Computed values

MgO, N-for-O substitution adjacent to a N-for-O substitution (N(O)–N(O)), charge -1, spin 1/2, about D2h symmetry, nucleus: Mg with 2 N at 2.09 to 2.10 Å and 4 O at 2.11 to 2.16 Å, 2.09 Å from the atom with the most spin, mean of 2 alike / r2SCAN on HSE06 geometries (remark: the isotropic part lacks core polarization) / isotropic ²⁵Mg hyperfine coupling a: 7.65 MHz / axial ²⁵Mg hyperfine coupling b (A∥ = a + 2b): -0.78 MHz
Si on Ga's site with added H near the interface of Al2O3 on GaN(0001), Ga-face GaN(0001)/Al2O3, interface no. 1, 6.1 Å on the GaN side / HISS (remark: one site in one model; not checked against measurements) / binding energy (positive if bound) relative to a free H atom (Fermi level at the CBM of GaN): 1.45 eV
HfO2 with an interfacial layer of SiO2 on Si0.75Ge0.25(001) strained to match silicon, O atom (bonded to 2 Si at 1.60 to 1.64 Å with an angle of 143°; 5.0 Å from the defect's centre; 1.1 Å into the amorphous SiO2 from the Si0.75Ge0.25/SiO2 interface at the channel's upper face) at a Si vacancy with added 3 H (charge -1; 3.2 Å into the Si0.75Ge0.25 from the Si0.75Ge0.25/SiO2 interface at the channel's upper face) in a stack / HSE06 ΔSCF (remark: atoms' shifts narrowly missed their lab check; one small model of the interface; the alloy is an ordered stand-in) / core-level O 1s binding-energy shift (relative to the mean line inside the amorphous SiO2 on the channel's upper face without the defect): -0.77 eV
Ta2N (P-31m, no. 162), Br in an interstitial position (Br(i)), HBr and H2 partial pressures of 1 bar each, compound formation neglected / RPBE on rescaled r2SCAN geometries (remark: not checked against measurements; the lowest interstitial has a host atom off its site, which may take a high barrier to reach; in the undisturbed crystal it would dissolve less, bind to vacancies more strongly and perhaps move faster; the small cell strains the interstitial, raising its energy) / log10 of the solubility in Br atoms per host atom (100 °C): -118.4 / log10 of the solubility in Br atoms per host atom (400 °C): -68.0 / log10 of the solubility in Br atoms per host atom (800 °C): -44.6
CF adsorbed on Ru(0001) precovered with 3.9 CN per nm², 1.02 nm² cell / rev-vdW-DF2 / shortest bond from adsorbate C to surface Ru: 2.01 Å / C-F bond length within the adsorbate: 1.32 Å
α-cristobalite SiO2(101) slab bearing 4.9 single silanols (≡Si-OH) per square nanometer of surface, gain peak (mostly the rock of CH3 bonded to C) in the infrared difference spectrum (after less before, reacting groups only, field normal to the surface, 20 cm-1 line width) of the step O-H* + Hf(OiPr)4 → O-Hf(OiPr)3* + iPrOH, 1.6 nm² surface cell / r2SCAN+rVV10 (remark: not checked against measurements; the product may have lower forms) / infrared intensity gained (per cell, as that of one line of the same height): 12 km/mol
amorphous In-Zn-O with In:Zn = 1:5, Zn atom (bonded to 4 O; 3.66 Å from the defect) at interstitial H (charge -1; as H on metal; nearest metals Zn at 1.6 Å, In at 1.9 Å, Zn at 2.2 Å, Zn at 3.1 Å and In at 3.2 Å) / DFT (r2SCAN) (remark: such values missed their lab check; a learned potential made the glass; usually not the lowest form at this charge; includes a lasting rearrangement of the glass) / quadrupole coupling C_Q of ⁶⁷Zn: 25.0 MHz / field-gradient asymmetry η: 0.48
(0001) surface of GaN with an F : top-Ga ratio of 3 : 4, ligand transfer F* + TiCl4 → Cl* + TiFCl3, which hands Cl to a top Ga atom (originally bonded to 3 N and 3 F), 1.40 nm² supercell / ωB97M-V//r2SCAN+rVV10 (remark: not checked against measurements; the polar slab has an unscreened field) / energy of the most strongly bound state found (relative to the separated reactants): -3.37 eV